r2SCAN gives AlBa₂GeP (P2₁/m) a density of 4.089 g/cm³, a mean nearest-neighbor separation of 2.677 angstrom, a lattice constant a of 7.926 angstrom, a b-axis lattice constant of 4.383 angstrom, a c lattice constant of 9.925 angstrom and an angle β between the conventional lattice vectors a and c of 107.3 degrees.

PBEsol gives AuLiO₄Sr₂ (P4/mmm) (+2% biaxial strain in the (001) plane, other dimensions held) a hole effective mass (harmonic mean over directions) of 1.308 m₀, a strain energy of 9.462 meV per atom and an average in-plane stress (tensile positive) of 5.399 GPa.

CHGNet 0.3.0 (machine-learned potential) gives VPt7 (Fm-3m) (at 2 GPa) a cell volume per atom of 15.2 Å3/atom.

PBEsol+D3(BJ) predicts that C₇H₇NO₂S₄ (P2₁/c) has a calculated direct band gap of 1.292 eV.

PET-OMat-S (machine-learned potential) gives Ni3PdRu4Bi8 (P-3m1) (remark: without LO-TO splitting) a maximum zone-center phonon frequency (no LO-TO splitting) of 206 cm^-1.

MACE-MPA-0 (machine-learned potential) gives Au₂In₃Zn (Pn-3m) (on the lattice of Au2Al3Zn) an aggregate compressional wave velocity V_P of 4.366 km s⁻¹, a polycrystalline transverse sound velocity of 1.044 km s⁻¹ and a Debye temperature from elastic constants of 133.7 K.

HISS predicts that AgBiNi₃Pd₃ (Amm2) (spins ferromagnetic) has a magnetic moment of 0.36 μB/atom.

PET-MAD-S 1.6 (machine-learned potential) predicts that V2Ga (Cmcm) (remark: doubtful: the cells may differ in a second way, such as a distortion that only some of them made, so their differences needn't come from the stated change) has an E_f of -0.25 eV atom⁻¹.

MS2 gives BaPb₂Zn (I4/mmm) a density of states within about 0.2 eV of the Fermi energy of 0.489 states/eV per atom.

PET-MAD-S 1.6 (machine-learned potential) gives F₈GeSr₂ (C2/m) a cell volume per atom of 14.8 Å3/atom.

PBEsol predicts that LiSe₂Sm (R-3m) has a magnetic moment of 1.25 μB/atom.

SevenNet-l3i5 (machine-learned potential) gives GeMgO₃ (R32) an elastic constant C44 of 88.31 GPa, a Poisson's ratio (Hill) of 0.274, an aggregate compressional wave velocity V_P of 7.823 km s⁻¹, a polycrystalline transverse sound velocity of 4.364 km s⁻¹ and a Debye temperature from elastic constants of 670.6 K. In experiments on GeMgO3 (ilmenite structure, R-3), the longitudinal speed of sound is 7.97 km/s (polycrystal) and the transverse speed of sound is 4.21 km/s (polycrystal).